Computed values

WC gives AlInGa2N2As2 in Pm, monoclinic (1 + 1 superlattice) a calculated band gap of 0.00 eV.

Experimentally, Ba0.5Sr0.5TiO3 (alloy, Pm-3m) has an optical gap of 3.2 eV (film, spin-coated at 8000 rpm on Si(100), annealed 850 C, reflectance Tauc plot). HSE06 gives the barium strontium titanium oxide BaSrTi2O6 in P4mm, tetragonal (2 + 2 superlattice) (remark: doubtful: the step to a band edge, which was taken from another method's bands, may not hold here) a calculated band gap of 3.23 eV.

optB88-vdW gives a sheet of HfSeTe a density of states N(E) averaged over approximately EF ± 0.2 eV of 0.214 states/eV per atom.

PBE predicts that the gallium aluminum antimonide GaAlSb2 in Cm, monoclinic (remark: doubtful: it includes the strain energy of another functional's geometry) has a ΔEf of -0.16 eV atom⁻¹.